DFT results

Crystal	Case	Method	Remark	Result
amorphous InGaZnO4 (cooled at 3 K/ps)	O atom (bonded to 1 Ga and 3 Zn; 3.26 Å from the defect) at an O vacancy with one H 3.6 Å away (charge -1; as H on metal; the missing O was bonded to 2 In and 1 Zn; the metals nearest to the vacant site are Zn at 1.4 Å, Ga at 1.5 Å, In at 2.4 Å, Zn at 2.9 Å and Zn at 3.5 Å)	DFT (r2SCAN)	not checked against measurements; a learned potential made the glass; metals trap two of the electrons, and in HSE06 such forms are almost never as stable as charge +1; without the cell's charged background, about 0.2 eV higher per unit of positive charge; with the core hole its sign may differ	O 1s XPS binding energy shift (initial-state approximation) referenced to the mean of all O sites in the defect-free film 0.03 eV; initial-state O 1s core-level binding energy shift relative to the same atom in the defect-free structure -0.17 eV
amorphous In-Ga-Zn-O (In:Ga:Zn = 2:1:3)	O atom (bonded to 1 In, 2 Ga and 1 Zn; 3.18 Å from the defect) at interstitial H (charge -1; as a hydroxyl; nearest metals Zn at 2.5 Å, Zn at 2.5 Å, In at 2.7 Å, Ga at 2.7 Å and Zn at 3.2 Å)	DFT (r2SCAN)	not checked against measurements; a learned potential made the glass; it may ionize in a larger cell; metals trap two of the electrons, and in HSE06 such forms are almost never as stable as charge +1; without the cell's charged background, about 0.2 eV higher per unit of positive charge; with the core hole its sign may differ	O 1s XPS binding energy shift (initial-state approximation) referenced to the mean of all O sites in the defect-free film 0.07 eV; initial-state O 1s core-level binding energy shift relative to the same atom in the defect-free structure -0.23 eV
amorphous In-Ga-O with In:Ga = 1:2	O atom (bonded to 3 Ga; 3.43 Å from the defect) at interstitial H (charge +1; as a hydroxyl; nearest metals Ga at 2.6 Å, Ga at 2.6 Å, Ga at 2.7 Å, Ga at 3.1 Å and In at 3.3 Å)	DFT (r2SCAN)	not checked against measurements; a learned potential made the glass; includes a lasting rearrangement of the glass; without the cell's charged background, about 0.2 eV higher per unit of positive charge; with the core hole its sign may differ	O 1s XPS binding energy shift (initial-state approximation) referenced to the mean of all O sites in the defect-free film 0.46 eV; initial-state O 1s core-level binding energy shift relative to the same atom in the defect-free structure 0.51 eV
amorphous In-Zn-O with In:Zn = 1:5	O atom (bonded to 2 In and 1 Zn; to 2 In and 2 Zn without the defect; 1.55 Å from the defect) at interstitial H (charge +1; as a hydroxyl; nearest metals Zn at 2.3 Å, Zn at 2.4 Å, Zn at 2.5 Å, Zn at 2.6 Å and Zn at 3.1 Å)	DFT (r2SCAN)	not checked against measurements; a learned potential made the glass; without the cell's charged background, about 0.2 eV higher per unit of positive charge; with the core hole its sign may differ	O 1s XPS binding energy shift (initial-state approximation) referenced to the mean of all O sites in the defect-free film 0.14 eV; initial-state O 1s core-level binding energy shift relative to the same atom in the defect-free structure 0.07 eV
amorphous In-Ga-Zn-O (In:Ga:Zn = 4:1:1)	O atom (bonded to 3 In; 3.97 Å from the defect) at interstitial H (charge -1; as H on metal; nearest metals Ga at 1.6 Å, In at 2.0 Å, In at 3.1 Å, In at 3.3 Å and In at 3.4 Å)	DFT (r2SCAN)	not checked against measurements; a learned potential made the glass; usually not the lowest form at this charge; includes a lasting rearrangement of the glass; without the cell's charged background, about 0.2 eV higher per unit of positive charge; with the core hole its sign may differ	O 1s XPS binding energy shift (initial-state approximation) referenced to the mean of all O sites in the defect-free film -0.65 eV; initial-state O 1s core-level binding energy shift relative to the same atom in the defect-free structure -0.08 eV
amorphous In-Zn-O with In:Zn = 2:1	O atom (bonded to 2 In and 2 Zn; 3.18 Å from the defect) at interstitial H (charge -1; as H on metal; nearest metals In at 1.9 Å, In at 2.0 Å, Zn at 2.5 Å, Zn at 2.8 Å and In at 3.0 Å)	DFT (r2SCAN)	not checked against measurements; a learned potential made the glass; usually not the lowest form at this charge; without the cell's charged background, about 0.2 eV higher per unit of positive charge; with the core hole its sign may differ	O 1s XPS binding energy shift (initial-state approximation) referenced to the mean of all O sites in the defect-free film 0.36 eV; initial-state O 1s core-level binding energy shift relative to the same atom in the defect-free structure 0.15 eV
amorphous In-Ga-Zn-O (In:Ga:Zn = 1:4:1)	O atom (bonded to 2 In and 1 Ga; 3.02 Å from the defect) at an O vacancy holding one H (charge +1; as H on metal; the missing O was bonded to 3 Ga; nearest metals Ga at 1.8 Å, Ga at 2.0 Å, Ga at 2.5 Å, Ga at 3.4 Å and In at 3.6 Å)	DFT (r2SCAN)	not checked against measurements; a learned potential made the glass; without the cell's charged background, about 0.2 eV higher per unit of positive charge; with the core hole its sign may differ	O 1s XPS binding energy shift (initial-state approximation) referenced to the mean of all O sites in the defect-free film 0.11 eV; initial-state O 1s core-level binding energy shift relative to the same atom in the defect-free structure 0.19 eV
amorphous In-Ga-O with In:Ga = 3:1	O atom (bonded to 3 Ga; 3.98 Å from the defect) at an O vacancy (charge 0; the missing O was bonded to 2 In and 1 Ga; nearest metals In at 1.9 Å, In at 2.1 Å, Ga at 2.1 Å, In at 3.4 Å and In at 3.5 Å)	DFT (r2SCAN)	not checked against measurements; a learned potential made the glass; it may ionize in a larger cell; with the core hole its sign may differ	O 1s XPS binding energy shift (initial-state approximation) referenced to the mean of all O sites in the defect-free film 0.37 eV; initial-state O 1s core-level binding energy shift relative to the same atom in the defect-free structure 0.01 eV
amorphous In-Ga-Zn-O (In:Ga:Zn = 3:2:1)	O atom (bonded to 2 In and 2 Ga; 2.38 Å from the defect) at interstitial H (charge -1; as a hydroxyl; nearest metals In at 2.6 Å, In at 2.6 Å, Ga at 2.7 Å, In at 2.7 Å and Ga at 3.0 Å)	DFT (r2SCAN)	not checked against measurements; a learned potential made the glass; it may ionize in a larger cell; metals trap two of the electrons, and in HSE06 such forms are almost never as stable as charge +1; without the cell's charged background, about 0.2 eV higher per unit of positive charge; with the core hole its sign may differ	O 1s XPS binding energy shift (initial-state approximation) referenced to the mean of all O sites in the defect-free film -0.17 eV; initial-state O 1s core-level binding energy shift relative to the same atom in the defect-free structure 0.03 eV
amorphous In-Ga-O with In:Ga = 1:5	O atom (bonded to 1 In and 2 Ga; 3.25 Å from the defect) at interstitial H (charge +1; as a hydroxyl; nearest metals Ga at 2.3 Å, Ga at 2.5 Å, In at 2.8 Å, Ga at 2.8 Å and In at 3.3 Å)	DFT (r2SCAN)	not checked against measurements; a learned potential made the glass; includes a lasting rearrangement of the glass; without the cell's charged background, about 0.2 eV higher per unit of positive charge; with the core hole its sign may differ	O 1s XPS binding energy shift (initial-state approximation) referenced to the mean of all O sites in the defect-free film -0.25 eV; initial-state O 1s core-level binding energy shift relative to the same atom in the defect-free structure 0.00 eV
amorphous In-Ga-O with In:Ga = 2:1	O atom (bonded to 2 In and 1 Ga; to 3 In and 1 Ga without the defect; 2.74 Å from the defect) at interstitial H (charge -1; as H on metal; nearest metals In at 1.8 Å, In at 1.9 Å, In at 2.9 Å, In at 3.0 Å and Ga at 3.7 Å)	DFT (r2SCAN)	not checked against measurements; a learned potential made the glass; usually not the lowest form at this charge; without the cell's charged background, about 0.2 eV higher per unit of positive charge; with the core hole its sign may differ	O 1s XPS binding energy shift (initial-state approximation) referenced to the mean of all O sites in the defect-free film -0.49 eV; initial-state O 1s core-level binding energy shift relative to the same atom in the defect-free structure -0.74 eV
amorphous Ga-Zn-O with Ga:Zn = 1:5	O atom (bonded to 3 Ga; 2.44 Å from the defect) at an O vacancy holding one H (charge -1; as H on metal; the missing O was bonded to 1 Ga and 3 Zn; nearest metals Ga at 1.6 Å, Zn at 1.8 Å, Zn at 2.1 Å, Zn at 2.7 Å and Ga at 3.2 Å)	DFT (r2SCAN)	not checked against measurements; a learned potential made the glass; metals trap two of the electrons, and in HSE06 such forms are almost never as stable as charge +1; without the cell's charged background, about 0.2 eV higher per unit of positive charge; with the core hole its sign may differ	O 1s XPS binding energy shift (initial-state approximation) referenced to the mean of all O sites in the defect-free film -0.03 eV; initial-state O 1s core-level binding energy shift relative to the same atom in the defect-free structure -0.28 eV
amorphous In-Ga-Zn-O (In:Ga:Zn = 2:3:1)	O atom (bonded to 2 Ga and 1 Zn; 2.71 Å from the defect) at an O vacancy (charge 0; the missing O was bonded to 2 Ga and 1 Zn; nearest metals Ga at 0.9 Å, Ga at 2.0 Å, Zn at 2.2 Å, Zn at 2.9 Å and Ga at 3.2 Å)	DFT (r2SCAN)	not checked against measurements; a learned potential made the glass; includes a lasting rearrangement of the glass; with the core hole its sign may differ	O 1s XPS binding energy shift (initial-state approximation) referenced to the mean of all O sites in the defect-free film 0.16 eV; initial-state O 1s core-level binding energy shift relative to the same atom in the defect-free structure 0.30 eV
amorphous In-Ga-Zn-O (In:Ga:Zn = 1:2:1)	O atom (bonded to 2 Ga and 1 Zn; 3.62 Å from the defect) at an O vacancy holding one H (charge -1; as H on metal; the missing O was bonded to 1 In, 1 Ga and 1 Zn; nearest metals Ga at 1.6 Å, Zn at 1.7 Å, In at 2.5 Å, Zn at 3.2 Å and Ga at 3.2 Å)	DFT (r2SCAN)	not checked against measurements; a learned potential made the glass; metals trap two of the electrons, and in HSE06 such forms are almost never as stable as charge +1; without the cell's charged background, about 0.2 eV higher per unit of positive charge; with the core hole its sign may differ	O 1s XPS binding energy shift (initial-state approximation) referenced to the mean of all O sites in the defect-free film -0.01 eV; initial-state O 1s core-level binding energy shift relative to the same atom in the defect-free structure -0.15 eV
am-Ga2O3	O atom (bonded to 3 Ga; 1.91 Å from the defect) at interstitial H (charge +1; as a hydroxyl; nearest metals Ga at 2.5 Å, Ga at 2.5 Å, Ga at 2.6 Å, Ga at 2.8 Å and Ga at 2.8 Å)	DFT (r2SCAN)	not checked against measurements; a learned potential made the glass; without the cell's charged background, about 0.2 eV higher per unit of positive charge; with the core hole its sign may differ	O 1s XPS binding energy shift (initial-state approximation) referenced to the mean of all O sites in the defect-free film 0.46 eV; initial-state O 1s core-level binding energy shift relative to the same atom in the defect-free structure 0.26 eV
amorphous In-Ga-Zn-O (In:Ga:Zn = 1:1:2)	O atom (bonded to 2 In and 2 Zn; 2.58 Å from the defect) at an O vacancy with one H 4.8 Å away (charge -1; as H on metal; the missing O was bonded to 1 In and 2 Zn; the metals nearest to the vacant site are In at 1.4 Å, Zn at 2.0 Å, Zn at 2.5 Å, Zn at 3.1 Å and Zn at 3.3 Å)	DFT (r2SCAN)	not checked against measurements; a learned potential made the glass; metals trap two of the electrons, and in HSE06 such forms are almost never as stable as charge +1; without the cell's charged background, about 0.2 eV higher per unit of positive charge; with the core hole its sign may differ	O 1s XPS binding energy shift (initial-state approximation) referenced to the mean of all O sites in the defect-free film -0.39 eV; initial-state O 1s core-level binding energy shift relative to the same atom in the defect-free structure -0.21 eV
amorphous In-Zn oxide (In:Zn = 1:1)	O atom (bonded to 4 Zn; 3.36 Å from the defect) at an O vacancy (charge +2; the missing O was bonded to 2 In and 2 Zn; nearest metals Zn at 2.4 Å, In at 2.5 Å, Zn at 2.7 Å, In at 2.8 Å and Zn at 2.9 Å)	DFT (r2SCAN)	not checked against measurements; a learned potential made the glass; without the cell's charged background, about 0.2 eV higher per unit of positive charge; with the core hole its sign may differ	O 1s XPS binding energy shift (initial-state approximation) referenced to the mean of all O sites in the defect-free film 0.30 eV; initial-state O 1s core-level binding energy shift relative to the same atom in the defect-free structure 0.37 eV
amorphous In-Zn-O with In:Zn = 5:1	O atom (bonded to 2 In and 2 Zn; to 3 In and 1 Zn without the defect; 3.84 Å from the defect) at an O vacancy holding one H (charge -1; as H on metal; the missing O was bonded to 4 In; nearest metals In at 2.0 Å, In at 2.2 Å, In at 2.3 Å, In at 2.4 Å and Zn at 3.3 Å)	DFT (r2SCAN)	not checked against measurements; a learned potential made the glass; it may ionize in a larger cell; metals trap two of the electrons, and in HSE06 such forms are almost never as stable as charge +1; without the cell's charged background, about 0.2 eV higher per unit of positive charge; with the core hole its sign may differ	O 1s XPS binding energy shift (initial-state approximation) referenced to the mean of all O sites in the defect-free film -0.46 eV; initial-state O 1s core-level binding energy shift relative to the same atom in the defect-free structure -0.31 eV
amorphous In-Ga-O with In:Ga = 1:1	O atom (bonded to 2 In and 1 Ga; 3.33 Å from the defect) at an O vacancy (charge +2; the missing O was bonded to 1 In and 2 Ga; nearest metals Ga at 1.7 Å, Ga at 1.8 Å, In at 2.1 Å, Ga at 2.9 Å and Ga at 3.2 Å)	DFT (r2SCAN)	not checked against measurements; a learned potential made the glass; includes a lasting rearrangement of the glass; without the cell's charged background, about 0.2 eV higher per unit of positive charge; with the core hole its sign may differ	O 1s XPS binding energy shift (initial-state approximation) referenced to the mean of all O sites in the defect-free film -0.01 eV; initial-state O 1s core-level binding energy shift relative to the same atom in the defect-free structure 0.10 eV
amorphous In-Ga-Zn oxide (In:Ga:Zn = 3:1:1)	O atom (bonded to 1 In, 1 Ga and 1 Zn; 2.40 Å from the defect) at an O vacancy holding two H (charge +2; as one H on metal and a hydroxyl; the missing O was bonded to 1 In and 2 Ga; nearest metals Ga at 1.9 Å, Ga at 2.2 Å, In at 2.8 Å, In at 3.4 Å and In at 3.5 Å)	DFT (r2SCAN)	not checked against measurements; a learned potential made the glass; without the cell's charged background, about 0.2 eV higher per unit of positive charge; with the core hole its sign may differ	O 1s XPS binding energy shift (initial-state approximation) referenced to the mean of all O sites in the defect-free film -0.47 eV; initial-state O 1s core-level binding energy shift relative to the same atom in the defect-free structure 0.50 eV
amorphous Ga-Zn-O with Ga:Zn = 5:1	O atom (bonded to 3 Ga; 3.05 Å from the defect) at interstitial H (charge +1; as a hydroxyl; nearest metals Ga at 2.3 Å, Ga at 2.3 Å, Ga at 2.5 Å, Ga at 3.3 Å and Ga at 3.3 Å)	DFT (r2SCAN)	not checked against measurements; a learned potential made the glass; without the cell's charged background, about 0.2 eV higher per unit of positive charge; with the core hole its sign may differ	O 1s XPS binding energy shift (initial-state approximation) referenced to the mean of all O sites in the defect-free film 0.43 eV; initial-state O 1s core-level binding energy shift relative to the same atom in the defect-free structure -0.06 eV
amorphous Ga-Zn-O with Ga:Zn = 1:1	O atom (neighbours Ga at 1.85 Å (which has 4 O), Zn at 2.03 Å (4 O), Zn at 2.04 Å (4 O), Zn at 2.07 Å (5 O)), no defects, quench #8	DFT (r2SCAN)	not checked against measurements; a learned potential made the glass	O 1s XPS binding energy shift (initial-state approximation) referenced to the mean of all O sites in the defect-free film 0.09 eV
amorphous In-Ga-Zn-O (In:Ga:Zn = 5:1:6)	O atom (bonded to 2 In and 1 Ga; 3.50 Å from the defect) at interstitial H (charge +1; as a hydroxyl; nearest metals Ga at 2.6 Å, In at 2.7 Å, In at 2.8 Å, In at 2.9 Å and Zn at 3.3 Å)	DFT (r2SCAN)	not checked against measurements; a learned potential made the glass; without the cell's charged background, about 0.2 eV higher per unit of positive charge; with the core hole its sign may differ	O 1s XPS binding energy shift (initial-state approximation) referenced to the mean of all O sites in the defect-free film 0.40 eV; initial-state O 1s core-level binding energy shift relative to the same atom in the defect-free structure 0.31 eV
amorphous In-Ga-Zn-O (In:Ga:Zn = 1:1:4)	O atom (bonded to 2 Ga and 2 Zn; to 2 Ga and 1 Zn without the defect; 3.35 Å from the defect) at interstitial H (charge -1; as a hydroxyl; nearest metals Zn at 2.3 Å, Zn at 2.5 Å, Zn at 2.5 Å, Zn at 2.6 Å and Ga at 2.9 Å)	DFT (r2SCAN)	not checked against measurements; a learned potential made the glass; it may ionize in a larger cell; metals trap two of the electrons, and in HSE06 such forms are almost never as stable as charge +1; includes a lasting rearrangement of the glass; without the cell's charged background, about 0.2 eV higher per unit of positive charge; with the core hole its sign may differ	O 1s XPS binding energy shift (initial-state approximation) referenced to the mean of all O sites in the defect-free film 0.06 eV; initial-state O 1s core-level binding energy shift relative to the same atom in the defect-free structure 0.00 eV